Computed values

HSE06 on r2SCAN geometries predicts that boron nitride (space group No. 216) (in shear on (111) along [-1-12], other stresses relaxed) (remark: the same calculation in r2SCAN missed its lab check) has an ideal shear strength (estimated at the r2SCAN peak strain) of 102.0 GPa.

r2SCAN+rVV10 gives MoOCl4 adsorbed on a full inhibitor layer of (dimethylamino)trimethylsilane (bound by SiMe3(NMe2) → SiC5H14N* + ½ H2; 2.0 per nm²), less one molecule per cell, on Mo(110) (clean surface) (1.54 nm² cell) (remark: not checked against measurements) an energy change on adsorption of the intact molecule (negative if bound) of -7.22 eV.